VGe2 (space group I4/mmm) by r²SCAN -> lowest zone-center optical phonon frequency (negative if imaginary) 166.4 cm^-1
monoclinic ordered Al₀.₂₅In₀.₇₅P₀.₇₅Sb₀.₂₅ (space group Pm, No. 6), +2.4% uniaxial deformation along [100] by r²SCAN -> lowest zone-center optical phonon frequency (negative if imaginary) 47.59 cm^-1
CaGeO₃ perovskite (space group Pnma, No. 62), under biaxial strain of -2.25% in the (100) plane, other dimensions fixed by GGA-PBEsol -> lowest zone-center optical phonon frequency (negative if imaginary) 150.4 cm^-1, average electronic part of the relative permittivity 4.381, n_avg (long-wavelength limit, mean over directions) 2.093
trigonal Co₉Ta₂Ti (space group P3̄m1, No. 164), biaxial ε∥ = -3%, (0001) plane by PET-MAD-S 1.6 (machine-learned potential) -> lowest zone-center optical phonon frequency (negative if imaginary) 117.5 cm^-1